Calculated properties

According to r²SCAN, LaAu2As2 in Cmcm has an avg. Bader charge (La) of 1.61 e, an avg. Bader charge (Au) of -0.15 e and an avg. Bader charge (As) of -0.65 e.
According to r2SCAN+rVV10, Ba2SnS4 in Ama2, #40 has an avg. Bader charge (Ba) of 1.51 e, an avg. Bader charge (Sn) of 1.55 e and an avg. Bader charge (S) of -1.14 e.
At the r²SCAN level, Zr2VB6 in P6/mmm, #191 shows an avg. Bader charge (Zr) of 1.65 e, an avg. Bader charge (V) of 1.26 e and an avg. Bader charge (B) of -0.76 e.
At the r²SCAN level, La5Gd3O12 in P1, #1 shows an avg. Bader charge (La) of 2.10 e, an avg. Bader charge (Gd) of 2.12 e and an avg. Bader charge (O) of -1.41 e.
At the r²SCAN level, La2ScAg in P4mm, #99 shows an avg. Bader charge (La) of 0.32 e, an avg. Bader charge (Sc) of 0.96 e and an avg. Bader charge (Ag) of -1.59 e.
At the r²SCAN level, PrOs4B4 in P42/n, #86 shows an avg. Bader charge (Pr) of 1.70 e, an avg. Bader charge (Os) of -0.25 e and an avg. Bader charge (B) of -0.17 e.
According to r²SCAN, Cs3Rb3AlF8 in R-3m, #166 has an avg. Bader charge (Cs) of 0.82 e, an avg. Bader charge (Rb) of 0.86 e, an avg. Bader charge (Al) of 2.63 e and an avg. Bader charge (F) of -0.90 e.
According to r2SCAN+U, Cu2CoF9 in C2/m, #12 has an avg. Bader charge (Cu) of 1.82 e, an avg. Bader charge (Co) of 2.06 e and an avg. Bader charge (F) of -0.63 e.